Simulation summary

| formula | space group | case | method | remark | result |
|---|---|---|---|---|---|
| HfNb6Mo2 | - | (001) film, about 9 Å thick (on the ordered crystal's own axes), with Ta for the outermost Nb | HSE06 | - | work function Φ 3.71 eV |
| tetragonal BaRh$_2$GaAs | I4mm | P incorporated on the As sublattice, 1 in every 5 substituted | optPBE-vdW | - | average DOS within approximately ±0.4 eV of the Fermi level 0.343 states/eV per atom |
| monoclinic Co$_2$Pt$_2$Ni$_3$ | C2/m | neutral interstitial O, 28-site supercell | PBEsol | - | average DOS within approximately ±0.4 eV of the Fermi level 1.231 states/eV per atom; DOS spin polarization near E$_F$ -48.96 %; net magnetic moment of the simulation cell (spin only) 24.77 Bohr magnetons; max. atomic spin moment m$_s$ 1.833 Bohr magnetons |
| (001)-oriented tetragonal Ag$_4$SnSe$_5$ surface | I4/m | 5.5 Å thick film | PBEsol | - | surface energy γ 0.33 J m⁻² |
| (0001)-oriented rhombohedral Zn$_4$Al surface | R-3m | 10.9 Å thick film | HSE06 | - | work function Φ 4.26 eV |
| IrSn$_4$ | - | (100) film, approx. thickness 13 Å, Ga instead of the outermost Sn | PBEsol | doubtful | average DOS within approximately ±0.2 eV of the Fermi level 0.547 states/eV per atom |
| (11-20)-oriented L11 AuCu surface | - | 12.7 Å thick film | HSE06 | - | calculated band gap 0.00 eV |
| trigonal HfW$_2$O$_8$ | P-3m1 | sheet, N = 3 layers | rev-vdW-DF2 | - | ionization potential 9.16 eV |